Computed values

Crystal & Space group & System & Functional & Remark & Result \\
\hline
fluorite-type NiSi₂ & - & fluorine in an interstitial position (Fᵢ), at the energy minimum of the migration path & PBEsol & not checked against measurements & isotropic principal value of the elastic dipole (positive if it expands the crystal) 5.3 eV \\
C occupying a single Ru vacancy in CsCl-type RuSi, 4.2 Å below the mixed Ru–Si termination of the (110) surface & - & C moves off-site on relaxation & BEEF-vdW on rescaled rev-vdW-DF2 geometries & the same calculation in rev-vdW-DF2 missed its lab check on pure metals & substitution energy (C taken from gaseous CH4 minus 2 H2, Ru returned to solid Ru) 5.28 eV \\
β-Si₃N₄(0001) termination carrying 6.0 NH₂ + 6.0 NH per nm² & - & C atom (in C7H9Ru; bonded to H, 2 C and Ru; one of 4 alike) of the adsorbed product of the step N-H* + Ru(EtCp)2 → N-Ru(EtCp)* + EtCpH, at a coverage of 0.67/nm² & r2SCAN on r2SCAN+rVV10 geometries & the product may have lower forms & Bader charge of C (ground state) -0.15 e; Bader charge of C (with the core hole, counting its charge) -1.22 e; adsorbate's gain of Bader electrons with the core hole (which overstates the charge transfer) 0.30; range of the initial-state C 1s shifts over the like atoms (highest less lowest) 0.22 eV \\
Al₂Ca & #227 & jump of one matrix aluminum atom into an adjacent vacant aluminum site, hop length 2.82 Å, hop vector (0, 0.25, 0.25) in units of the lattice vectors a, b, c & PBEsol + a wind-force scattering model & the same calculation in r2SCAN missed its lab check & electron-wind coefficient K, the wind's effective charge times the resistivity (negative if pushed along the electron flow) (current along the jump) -288 μΩ cm \\
Hf in place of one Ni atom 0.7 Å below the Ni-terminated δ-Ni2Si(100) surface & - & axes b < a < c & rev-vdW-DF2 & this method missed its lab check on pure metals; reference state: a whole plane shifted sideways, so it may depend on the slab's size & segregation energy (from the like site 3.8 Å deep, negative if this site is favored) -0.35 eV \\
atomic O adsorbed on GaN(10-10), with one NH2 on each top Ga and one H on each top N & - & coverage 1.01 per nm² & r2SCAN+rVV10 & at best metastable, as a reacted form is lower in r2SCAN+rVV10 & deformation energy of the surface 0.37 eV; interaction energy of the deformed adsorbate and surface -3.18 eV; nonlocal dispersion term of the adsorption energy -0.09 eV; zero-point energy change on adsorption 0.08 eV; highest harmonic wavenumber of the adsorbate 1015 cm-1 \\
Ir(111) surface with a 1/4 ML (2×2) oxygen overlayer in fcc hollow sites & - & N atom (bonded to 2 C, and to Ir of the surface) of intact adsorbed pyridine, at a coverage of 0.98/nm² & PBEsol ΔSCF on r2SCAN+rVV10 geometries & its lab check passed, but had no case like this; at best metastable, as a reacted form is lower & core-level N 1s binding energy (from the Fermi level, calibrated to one measured line) 399.51 eV \\
amorphous Ga-Zn oxide (Ga:Zn = 1:2) & - & O atom (of a hydroxyl; neighbours Ga at 1.88 Å (which has 4 O), Zn at 1.98 Å (4 O), Zn at 2.24 Å (5 O); H at 1.003 Å; 1.0 Å from the defect) at interstitial H (charge +1; as a hydroxyl; nearest metals Ga at 2.4 Å, Zn at 2.5 Å, Zn at 2.5 Å, Zn at 2.6 Å and Zn at 2.8 Å) & HSE06 ΔSCF on r2SCAN geometries & a learned potential made the glass; includes a lasting rearrangement of the glass; without the cell's charged background, about 0.2 eV higher per unit of positive charge & core-level O 1s binding-energy shift (relative to its element's mean in the defect-free film) 1.94 eV \\
monoclinic HfO2 & P21/c & interstitial N, in its lowest form at each charge & r2SCAN & not checked against measurements & relaxation volume (charge +3, Fermi level at the valence band top) 6.7 Å³; relaxation volume (charge +3, Fermi level at the conduction band bottom) 9.3 Å³; slope of the formation energy with tensile biaxial strain in the (001) plane (charge +3, Fermi level at the valence band top) -116 meV/%; slope of the formation energy with tensile strain under uniaxial stress along [100] (charge +3, Fermi level at the valence band top) 37 meV/% \\
amorphous InGaZnO_x (In/Ga/Zn molar ratio 4/1/1) & - & O atom (bonded to 3 In and 1 Zn; 2.81 Å from the defect) at interstitial H (charge +1; as a hydroxyl; nearest metals Zn at 2.3 Å, In at 2.6 Å, Ga at 2.7 Å, In at 2.7 Å and In at 2.9 Å) & r2SCAN & such values missed their lab check; a learned potential made the glass; includes a lasting rearrangement of the glass & quadrupole coupling C_Q of ¹⁷O 2.96 MHz; field-gradient asymmetry η 0.46 \\
Zn-Hf codoped zincblende GaN with 25% and 25% of the cations replaced, respectively & - & fully relaxed, single Ga₂₄Zn₁₂Hf₁₂N₄₈ SQS & r2SCAN+rVV10 & - & volume per cation site 24.69 Å³ \\
clean NiAl(110) & - & surface Al atom (bonded to 6 Ni and 4 Al, and to Cl of the adsorbate; 0.1 Å below the adsorbate-free surface's top heavy atom; one of 3 alike) beside reacted WCl6 (split into Cl4W (on Al and Ni) and 2 × Cl (on Al and Ni)), at a coverage of 1.08/nm² & r2SCAN ΔSCF on r2SCAN+rVV10 geometries & its lab check passed, but had no case like this; other products may be lower & core-level Al 2p3/2 binding-energy shift (relative to the substrate's own line) 0.46 eV; initial-state part of the Al 2p3/2 shift (relative to the substrate's own line) 0.59 eV; final-state (screening) part of the Al 2p3/2 shift (relative to the substrate's own line) -0.13 eV \\
gas-phase dissociative ionization e⁻ + SiF3(acac) → SiF2(acac)⁺ + F + 2 e⁻ & - & acac: acetylacetonato & ωB97M-V//ωB97X-D3(BJ) & not checked against measurements & thermochemical threshold energy at 0 K 11.29 eV \\
single silver adatom on the bare NiSi(010) surface indexed in the Pnma setting with b as the smallest lattice parameter & - & - & rev-vdW-DF2 & the same calculation in r2SCAN+rVV10 missed its lab check on barriers; the thin slab distorts; the surface is metastable, as it has a lower form & hopping diffusion barrier in the easiest direction 0.230 eV; hopping diffusion barrier in the second easiest direction 0.674 eV \\
Ga dangling bond with two As and one O back-bond near the Al₂O₃/cation-terminated In₀.₅Ga₀.₅As(001) interface & - & 0.5 Å into the In0.5Ga0.5As from interface 2, the lower cation-terminated (001) face of In0.5Ga0.5As against Al2O3, total charge 0, reaction: among the atoms of Ga• + HF, a step that breaks In-As, In-F, Al-O and O-H and forms Ga-F, In-H and Al-F & r2SCAN & one path at one site in one model; a more direct path may be much lower; the products have a lower arrangement; only H's modes are counted, with one too many at the saddle; not checked against measurements & zero-point correction to the forward barrier (with hydrogen) -0.208 eV; zero-point correction to the forward barrier (with deuterium) -0.147 eV; zero-point correction to the reverse barrier (with hydrogen) -0.048 eV; zero-point correction to the reverse barrier (with deuterium) -0.034 eV; zero-point correction to the reaction energy (with hydrogen) -0.160 eV; zero-point correction to the reaction energy (with deuterium) -0.114 eV \\
amorphous InGaZnO4 of low density (5.53 g/cm³) & - & O atom (bonded to 1 In, 1 Ga and 1 Zn at 1.83 to 2.14 Å), defect-free, quenched sample 8 & HSE06 on r2SCAN geometries & such values missed their lab check; a learned potential made the glass & quadrupole coupling C_Q of ¹⁷O 5.51 MHz \\